Computed values

* rock-salt NaCl: PBEsol+D3 CBM effective mass 0.39 m_0
* BPS4 (I-4): r²SCAN CBM effective mass 1.95 m_0
* C (Fd-3m), under biaxial strain of -1.6% in the (001) plane: GGA-PBE CBM effective mass 0.40 m_0; vs expt.: unstrained C (diamond, Fd-3m): electron mass 0.386 m_e (single crystal, conductivity, time-resolved cyclotron resonance)
* anatase (TiO2): revPBE CBM effective mass 0.59 m_0; vs expt.: electron mass 1 m_e (anatase, single crystal)
* CdH2O2 (P-3m1): PBE+D3(BJ) CBM effective mass 0.31 m_0
* antifluorite Li2Se, at p = 2 GPa: r2SCAN+SOC CBM effective mass 0.36 m_0
* Li2AlGaTe4 (I-4): GGA-PBEsol CBM effective mass 0.49 m_0
* CdZnS2 (P-4m2), constrained to the CdZnSe2 lattice: GGA-PBEsol CBM effective mass 0.11 m_0
* LiGaSe2 (I-42d): LDA CBM effective mass 0.23 m_0
* K2PdBr4 (P4/mmm), +3% uniaxial strain along [001]: WC CBM effective mass 0.77 m_0
* GaB2N2P (P3m1), constrained to the AlB2N2P lattice: LDA CBM effective mass 0.40 m_0
* ScYN2 (R3m): MS2 (remark: doubtful) CBM effective mass 0.88 m_0
* cubic AlAs, +1% strain along [001], no Poisson relaxation: GGA-PBEsol (remark: doubtful) CBM effective mass 0.31 m_0; vs expt.: unstrained AlAs (F-43m): electron mass 0.71 m_e (density-of-states, X minimum)
* NaTaN2 (R-3m), under biaxial strain of -1.6% in the (11-20) plane: GGA-PBEsol (remark: doubtful) CBM effective mass 0.57 m_0
* CaBe2As2 (P-3m1): r2SCAN+D3(BJ) CBM effective mass 0.39 m_0
* SrPb3Te4 (Pm-3m): GGA-PBE CBM effective mass 0.14 m_0
* antifluorite Rb2S (Fm-3m), at 4 GPa: GGA-PBEsol CBM effective mass 0.33 m_0
* YScP2O8 (I-4m2): LDA CBM effective mass 2.75 m_0
* Al2InN3 (P-3m1): GGA-PBEsol CBM effective mass 0.36 m_0
* Ca4SO3 (Pm-3m): GGA-PBEsol CBM effective mass 0.49 m_0
* MgAl2O4 spinel (Fd-3m), under uniaxial strain of -3% in the [001] direction: PBE+D3(BJ) CBM effective mass 0.38 m_0
* zinc-blende HfC (F-43m): r²SCAN CBM effective mass 0.48 m_0
* SrPb3F8 (Pm-3m): GGA-PBEsol CBM effective mass 1.12 m_0
* GeC (R-3m): r2SCAN+D3(BJ) CBM effective mass 0.30 m_0